First-principles data

GGA-PBEsol predicts that MgAu3Zn4 (C2/m) has a volume of 15.5 A^3/atom.
GGA-PBEsol gives the Ti-Sn-Pt compound Ti6Sn2Pt (No. 189) a volume of 17.7 A^3/atom.
HSE06 predicts that strontium lanthanum iron oxide (Sr2LaFeO6) (No. 225) (remark: not the ground state) has a volume of 14.1 A^3/atom.
SevenNet-0 (machine-learned potential) predicts that the Ti-Ni compound Ti5Ni3 (No. 123) has a volume of 14.1 A^3/atom.